We ran r²SCAN on the ordered AlAs0.5P0.5(001) surface [P-4m2, no. 115] (terminated by half a plane of Al, with P beneath, from the bulk band edges) and found that its electron affinity χ is 4.07 eV.

We ran HSE06 on the Na6Be8O11(10-1) surface [P-1, no. 2] (Na-terminated, with Na and O beneath, from the bulk band edges) and found that its electron affinity χ is -1.34 eV.

When the Rb2LiDyBr6(100) surface [Fm-3m, no. 225] (terminated by half a plane of Rb2Br2, with LiDyBr4 beneath, from the bulk band edges) is calculated with HSE06 (remark: 4f levels left out), the electron affinity χ is 1.29 eV.

We ran r²SCAN on the Bi2Ti4O11(20-1) surface [C2/c, no. 15] (terminated by O (out of BiTiO2), with BiTiO (out of BiTiO2) and O beneath, from the bulk band edges) and found that its electron affinity χ is 3.72 eV.

When the (110) surface of Ca5Sn2As6 [Pbam] (ending in Ca over As, Ca and SnAs2, from the bulk band edges) is calculated with HSE06, the electron affinity χ is 1.52 eV.

When the ScVPt2Sn2(011) surface [Pmn21, no. 31] (terminated by Pt0.5Sn (out of ScPtSn), with VPtSn beneath, from the bulk band edges) is calculated with r²SCAN, the electron affinity χ is 4.14 eV.

When the SnSe5(100) surface [C2/m, no. 12] (terminated by 2 Se, with SnSe beneath, from the bulk band edges) is calculated with HSE06, the electron affinity χ is 5.26 eV.

When the Cs2HgI4(10-1) surface [P21/m, no. 11] (Cs-terminated, with I beneath, from the bulk band edges) is calculated with HSE06, the electron affinity χ is 2.85 eV.

We ran r²SCAN on the Ca2MgMoO6(001) surface [P21/c, no. 14] (Ca2O2-terminated, with 2 O beneath, from the bulk band edges) and found that its electron affinity χ is 2.41 eV.

We ran r²SCAN on the 2H-AuAlO2(10-11) surface [P63/mmc, no. 194] (terminated by O (out of AuO), with Al beneath, from the bulk band edges) and found that its electron affinity χ is 5.71 eV.

When the rhombohedral CsGeBr3(11-20) surface [R3m, no. 160] (Br-terminated, with CsGeBr beneath, from the bulk band edges) is calculated with r²SCAN+rVV10, the electron affinity χ is 3.78 eV.

We ran HSE06 on the CuGaTeSe(110) surface [Cc, no. 9] (Se-terminated, with Ga, Se and Ga beneath, from the bulk band edges) and found that its electron affinity χ is 4.19 eV.

When the NaN3(11-20) surface [R-3m, no. 166] (NaN3-terminated, with NaN3 beneath, from the bulk band edges) is calculated with r²SCAN, the electron affinity χ is 1.03 eV.

We ran r²SCAN+U+rVV10 on the C4H20MnN4O18V6(010) surface [P-1, no. 2] (O-terminated, with H and OH2 beneath, from the bulk band edges) and found that its electron affinity χ is 4.27 eV.

We ran r²SCAN on the lambda-NdBO3(101) surface (terminated by 2 O, with Nd beneath, from the bulk band edges) (remark: 4f levels left out) and found that its electron affinity χ is 0.74 eV.

We ran HSE06 on the Sr6Sc2Al4O15(100) surface [C2, no. 5] (O-terminated, with O and Al beneath, from the bulk band edges) and found that its electron affinity χ is 1.69 eV.